{"compound": "TiCuAl6", "space_group": "Fm-3m", "method": "TM", "density of states within about 0.2 eV of the Fermi energy [states/eV per atom]": 0.366}
{"compound": "ZnAu2Pd", "space_group": "#99", "method": "r2SCAN+rVV10", "density of states within about 0.2 eV of the Fermi energy [states/eV per atom]": 0.284, "average Fermi velocity [10⁵ m/s]": 9.778}
{"compound": "ZrYPSe", "space_group": "#160", "method": "r2SCAN", "density of states within about 0.2 eV of the Fermi energy [states/eV per atom]": 0.287, "average Fermi velocity [10⁵ m/s]": 3.249, "direction-averaged Drude plasma frequency [eV]": 2.122, "in-plane Drude plasma frequency [eV]": 2.427, "c-axis Drude plasma frequency [eV]": 1.314, "ρ_0λ averaged over transport directions [10⁻¹⁶ Ω m²]": 44.39}
{"compound": "CaPtAl2", "space_group": "R3m", "system": "on the lattice of BaPtAl2", "method": "MS2", "density of states within about 0.2 eV of the Fermi energy [states/eV per atom]": 0.492, "average Fermi velocity [10⁵ m/s]": 6.435}
{"compound": "CuIrBa2", "space_group": "#160", "system": "(0001) plane strained biaxially by -1.5%", "method": "PBEsol", "density of states within about 0.2 eV of the Fermi energy [states/eV per atom]": 0.509, "energy relative to the unstrained structure [meV/atom]": 5.134, "half-trace of the in-plane stress tensor (compression negative) [GPa]": -1.661}
{"compound": "MoTa2Se4Te2", "space_group": "#156", "system": "under uniaxial strain of -3.6% in the [11-20] direction, other dimensions fixed", "method": "HSE06", "density of states within about 0.2 eV of the Fermi energy [states/eV per atom]": 0.502}
{"compound": "HfRu2Ti", "space_group": "P4/mmm", "system": "on the lattice of HfRu2In", "method": "PBEsol", "density of states within about 0.2 eV of the Fermi energy [states/eV per atom]": 0.253, "average Fermi velocity [10⁵ m/s]": 6.269, "direction-averaged Drude plasma frequency [eV]": 4.242, "in-plane Drude plasma frequency [eV]": 4.293, "c-axis Drude plasma frequency [eV]": 4.137, "ρ_0λ averaged over transport directions [10⁻¹⁶ Ω m²]": 18.76}
{"compound": "BaLaPt4", "space_group": "F-43m", "method": "MS-B86bl", "density of states within about 0.2 eV of the Fermi energy [states/eV per atom]": 0.661}
{"compound": "IrLa2Te", "space_group": "#166", "method": "r2SCAN", "density of states within about 0.2 eV of the Fermi energy [states/eV per atom]": 0.648, "average Fermi velocity [10⁵ m/s]": 4.151}
{"compound": "VTaGe2Si2", "space_group": "#38", "method": "PBEsol", "density of states within about 0.2 eV of the Fermi energy [states/eV per atom]": 0.356, "arithmetic mean of the Voigt and Reuss shear moduli [GPa]": 129.8, "Hill Young's modulus E_H [GPa]": 310.1, "direction-averaged Drude plasma frequency [eV]": 5.038, "ρ_0λ averaged over transport directions [10⁻¹⁶ Ω m²]": 12.82, "Hill-averaged Poisson ratio": 0.195}
{"compound": "Au4CdSc", "space_group": "#216", "method": "r2SCAN", "density of states within about 0.2 eV of the Fermi energy [states/eV per atom]": 0.602}
{"compound": "Nb2V2CN3", "space_group": "#25", "method": "r2SCAN", "density of states within about 0.2 eV of the Fermi energy [states/eV per atom]": 0.489}
{"compound": "Nb5V3", "space_group": "#123", "method": "PBEsol", "density of states within about 0.2 eV of the Fermi energy [states/eV per atom]": 1.620}
{"compound": "Zn2LaSrSi2", "space_group": "#164", "method": "LDA", "remark": "doubtful: the average over energy may be far from the value at the Fermi level itself, and can even change the other way", "density of states within about 0.2 eV of the Fermi energy [states/eV per atom]": 0.427}
{"compound": "In3GaBi4", "space_group": "P-4m2", "method": "HSE06", "density of states within about 0.2 eV of the Fermi energy [states/eV per atom]": 0.033}
{"compound": "ordered Ta0.5Nb1.5Se", "space_group": "#99", "method": "LDA", "density of states within about 0.2 eV of the Fermi energy [states/eV per atom]": 0.599}